Computed values

Calculations on In3NP2 in P63mc with PET-MAD-S 1.6 (machine-learned potential) yield a formation energy per atom of -0.1 eV atom⁻¹. With r2SCAN, we obtain for BaLaZr2O5 in P4/mmm an e-ph resistivity at 300 K (I ∥ ab) of 77.68 uOhm cm, a phonon resistivity ρph parallel to c at T = 300 K of 383.3 uOhm cm, an electron-phonon coupling constant λ of 0.566 and a mean free path of electrons at 300 K of 3.606 nm. With r2SCAN, we obtain for Zr4PdAu in I422 (on the lattice of Zr4PdCu) a density of electronic states g(E) within roughly 0.2 eV on either side of the Fermi level of 0.903 states/eV per atom. Calculations on CaZrF6 in C2/m (on the lattice of CaTiF6) with DSH yield a calculated VBM–CBM gap of 14.0 eV.